optPBE-vdW gives neutral V_{Au} in SnGaAuZr (Pmmm) (32-atom cell, from the pure elements) (remark: doubtful: it includes the strain energy of another functional's geometry) a formation energy of 0.80 eV.
r²SCAN+D3(BJ)-ATM gives a neutral Sb vacancy (6-fold site) in BaPd6Sb4 (P-6m2) (33-atom cell, from the pure elements) a formation energy of 1.55 eV.
rMS-RPBEl gives a neutral Zr-on-Lu antisite (site 1 of 2) in Lu4Zr3O12 (P-1) (38-atom cell, from the pure elements) (remark: doubtful: it includes the strain energy of another functional's geometry) a formation energy of 1.80 eV.
r2SCAN gives neutral Ni_{Br} in NiCsC2N2Br (I4/mmm) (28-atom cell, from the pure elements) (remark: doubtful) a formation energy of 5.31 eV.